{"compound": "CH3CH(CH3)OH* dissociation to CH3CH(CH3)O* and H* on the Ru(0001) surface at a Cp precoverage of 1.9 nm⁻²", "system": "surface cell area 1.59 nm²", "method": "optB88-vdW//rev-vdW-DF2", "remark": "the same calculation in rev-vdW-DF2 missed its lab check on clean surfaces' barriers", "activation barrier from the adsorbed reactant [eV]": 0.59}